DFT results

Task: estimate the HISS result for the (10-11) facet of Pt2Sn3 (R-3c) (d_slab = 11.1 Å).
Answer: electron work function 4.5 eV

Q: What does LDA give for the (110) facet of Zr2TaFe (P4mm) (d_slab = 8.8 Å) (remark: doubtful)?
A: The electron work function is 3.6 eV.

Task: estimate the LDA result for the (110) facet of RuPtNi2Al2 (P4mm) (d_slab = 5.9 Å).
Answer: electron work function 5.0 eV

Q: What does HSE give for the (100) facet of ZrIn2Ga (I4/mmm) (d_slab = 8.2 Å)?
A: The electron work function is 4.2 eV.

Task: estimate the HSE result for the (10-10) facet of Ca3MnGa3Ge2 (P-62m) (d_slab = 12.0 Å).
Answer: electron work function 2.9 eV

Q: What does HSE give for the (11-20) surface of MgHf4InN2 (P-6m2) (6.4 Å film)?
A: The electron work function is 3.3 eV.

Q: What does r²SCAN-L give for the (010) facet of Ag3GaAl2 (Pmmn) (d_slab = 17.5 Å)?
A: The electron work function is 4.0 eV.

Q: What does r²SCAN give for the (100) facet of Fe2Pd3Ni (C2/m) (d_slab = 15.8 Å)?
A: The electron work function is 4.2 eV.

Q: What does mBEEF give for the (10-10) facet of PdPtGe (P6_3mc) (d_slab = 14.2 Å)?
A: The electron work function is 4.9 eV.

Q: What does LDA give for the (110) facet of CaYAuSn (F-43m) (d_slab = 12.9 Å)?
A: The electron work function is 3.7 eV.

Task: estimate the HSE result for the (001) facet of MgHf5Ir6 (Immm) (d_slab = 13.0 Å).
Answer: electron work function 4.6 eV

Q: What does r²SCAN give for the (10-10) facet of delta-Pd2Al3 (P-3m1) (d_slab = 18.2 Å)?
A: The electron work function is 4.6 eV.

Q: What does mBEEF give for the (110) facet of AgZn2Ga (P4/mmm) (d_slab = 9.6 Å) (remark: doubtful)?
A: The electron work function is 4.4 eV.

Q: What does LDA give for the (11-20) facet of YNi4GaAl2 (R-3m) (d_slab = 4.0 Å)?
A: The electron work function is 4.4 eV.

Task: estimate the r²SCAN result for the (010) surface of CaIn2SnBi2 (Pmc21) (10.7 Å film).
Answer: electron work function 2.6 eV

Q: What does LDA give for the (100) surface of Zr2ZnIn (I4/mmm) (10.8 Å film)?
A: The electron work function is 4.1 eV.

Q: What does r²SCAN give for the (11-20) facet of Mn2FeCo (R3m) (d_slab = 3.6 Å) (remark: doubtful)?
A: The electron work function is 3.7 eV.

Q: What does SCAN+rVV10 give for the (100) facet of Ca2MgPd2 (Immm) (d_slab = 10.8 Å)?
A: The electron work function is 3.3 eV.

Task: estimate the GGA-PBEsol result for the (010) facet of SrAgCrTe3 (P2_1/m) (d_slab = 4.2 Å).
Answer: electron work function 4.4 eV

Q: What does TASK give for the (11-20) facet of Ti4InC2P (P-6m2) (d_slab = 4.7 Å)?
A: The electron work function is 3.5 eV.

Q: What does HSE give for the (010) facet of V5Ru6Si (Cmmm) (d_slab = 6.3 Å)?
A: The electron work function is 5.0 eV.

Q: What does r²SCAN give for the (110) facet of Y5ScAl4 (P4/mmm) (d_slab = 7.5 Å)?
A: The electron work function is 3.5 eV.

Task: estimate the r²SCAN+rVV10 result for Ir substituting for Ni in a sheet of NiS2 (1 in 8).
Answer: electron work function 5.4 eV

Q: What does GGA-PBEsol give for the (001) facet of CaAs2 (Pnma) (d_slab = 20.7 Å)?
A: The electron work function is 3.5 eV.